Formula, Space group, Case, Method, Remark, Resistivity at 300 K [μΩ cm], experiment
Zr3Ir2In3, P-62m, -, PBEsol, -, 30.5, -
cubic Pt3W, Pm-3m, -, r2SCAN, doubtful, 60.2, -
tetragonal Al4RuY5, P4/mmm, -, r2SCAN, -, 28.1, -
monoclinic PtSi, C2/m, -, PBEsol, -, 8.0, PtSi (Pnma): resistivity = 30 μΩ cm
Heusler InNi2Mg, -, -, PBEsol, -, 6.3, -
Rh2CuSn, P4/mmm, -, r2SCAN, -, 12.9, -
cubic In2Ni, Fm-3m, -, PBEsol, -, 4.7, -
TiCuAl, P63/mmc, -, PBEsol, -, 46.2, -
cubic GaPtGe, F-43m, -, PBEsol, -, 13.9, -
cubic Cu4PtAg, F-43m, -, PBEsol, -, 8.8, -
Ta5VC3, P3m1, -, r2SCAN, -, 22.0, -
hexagonal NiRu2Mo, P-6m2, under 6 GPa, PBEsol, -, 22.2, -
cubic CdIr7, Fm-3m, in the Ir7In lattice, PBEsol, -, 10.5, -
trigonal Ni2ZrP2, P-3m1, -, r2SCAN, -, 19.2, -
hexagonal Ga3AuSc3Si2, P-62m, -, PBEsol, -, 70.2, -
LaSiAl3, I4mm, -, PBEsol, -, 24.4, -
tetragonal Ga2CuLaIn, I-4m2, -, r2SCAN, -, 20.8, -
TaNb2, Cmmm, -, r2SCAN, -, 22.8, -
tetragonal Rh3ScY2, P4/mmm, -, PBEsol, -, 5.6, -
hexagonal SnPt2Sc, P6_3/mmc, -, PBEsol, -, 20.4, -
MgRuCuSn, F-43m, -, r2SCAN, -, 15.9, -
hexagonal Al3ZnSr3Si2, P-62m, -, PBEsol, -, 69.3, -
orthorhombic Nb2CSi, Imm2, -, PBEsol, "doubtful: the cells may differ in a second way, such as a distortion that only some of them made, so their differences needn't come from the stated change", 85.8, -
Hf2O, Pnnm, -, r2SCAN, -, 26.3, -